DFT results

Formula; Symmetry; System; Functional; Remark; Result
InP; F4̄3m, No. 216; ordered alloy formed by replacing 1 out of every 8 In atoms with Si, F4̄3m In₇SiP₈ cell, zero net charge, [111] tensile loading, transverse and shear stresses relaxed; r2SCAN meta-GGA; on a k-mesh that may miss the band edges; "calculated HOMO–LUMO gap under 12.5% tensile strain (zero if the dopant introduces carriers) 0.00 eV; calculated HOMO–LUMO gap under 15% tensile strain (zero if the dopant introduces carriers) 0.00 eV; calculated HOMO–LUMO gap under 15.6% tensile strain (zero if the dopant introduces carriers) 0.00 eV; calculated HOMO–LUMO gap under 16.2% tensile strain (zero if the dopant introduces carriers) 0.00 eV; calculated HOMO–LUMO gap under 17.5% tensile strain (zero if the dopant introduces carriers) 0.00 eV; calculated HOMO–LUMO gap under 20% tensile strain (zero if the dopant introduces carriers) 0.00 eV"
Si; P6₃/mmc, No. 194; mode I cleavage on (0001), hex-diamond structure, cleavage through the 2.37 Å gap between atomic planes; r2SCAN meta-GGA; on a k-mesh that may miss the band edges; calculated band gap at large rigid separation 0.33 eV
KO₃Ta; Pm3̄m, No. 221; cubic perovskite, uniaxial tension along [110], lateral stresses relaxed; r2SCAN meta-GGA; "run without spin, though a magnetic state lies lower at the highest stress; on a k-mesh that may miss the band edges; past the first instability in r2SCAN"; "calculated Eg at 1% strain in tension 2.58 eV; calculated Eg at 2.5% strain in tension 2.50 eV; calculated Eg at 5% strain in tension 2.36 eV; calculated Eg at 7.5% strain in tension 2.18 eV; calculated Eg at 10% strain in tension 1.99 eV; calculated Eg at 12.5% strain in tension 1.79 eV"
ZrO2; Pca21; polar orthorhombic structure, axes b < c < a, in tension along [001], other stresses relaxed; HSE06 on r2SCAN geometries; on a coarse k-mesh that may miss the band edges; band gap at the r2SCAN maximum stress 5.13 eV
AsIn; F4̄3m, No. 216; shear plane (110), shear direction [11̄0], remaining stresses zero; HSE06 on r2SCAN geometries; on a coarse k-mesh that may miss the band edges; band gap at the r2SCAN maximum stress 0.00 eV
CSi; F4̄3m, No. 216; shear plane (001), shear direction [110], remaining stresses zero; HSE06 on r2SCAN geometries; on a coarse k-mesh that may miss the band edges; band gap at the r2SCAN maximum stress 0.79 eV
Ge; Fd3̄m, No. 227; ordered alloy formed by replacing 1 out of every 16 Ge atoms with P, charge-neutral Ge₁₅P cell with F4̄3m symmetry, sheared on the (111) plane in the [112̄] direction, remaining stresses relaxed to zero; HSE06 on r2SCAN geometries; on a coarse k-mesh that may miss the band edges; bandgap between the highest occupied and lowest unoccupied states at the maximum of the r2SCAN stress–strain curve (zero if the guest species contributes free carriers) 0.00 eV